Calculated properties

TiLaGe (P4/nmm)
functional: PBEsol+SOC
remark: doubtful
net magnetization: 0.04 Bohr magnetons per atom

Ru3Sc4Si (P4/mmm), (110) facet, 4.6-Å-thick slab
functional: r2SCAN
surface energy σ: 1.84 J m⁻²

RbUAuSe3 (Cmcm)
functional: PET-OMat-S (machine-learned potential)
volume: 29.6 Å³ per atom

LaTaN2O (Fmm2), P substituting for N (6-fold site), 1 in 16
functional: N12
remark: doubtful: it includes the strain energy of another functional's geometry
energy of substitution: 2.43 eV